Simulation summary

| Formula | Space group | System | Method | Lattice constant c [Å] | Density [g/cm³] | Mean distance to the nearest neighbour [Å] | Shortest distance from Ti to its first shell of neighbours [Å] | Longest distance from Ti to its first shell of neighbours [Å] | Mean transverse strain [%] |
|---|---|---|---|---|---|---|---|---|---|
| TiZrBa₂O₆ | P4mm, No. 99 | uniaxial strain ∥ [100]: -2% | DFT-LDA | 4.148 | 6.412 | 2.104 | 1.802 | 1.938 | 0.573 |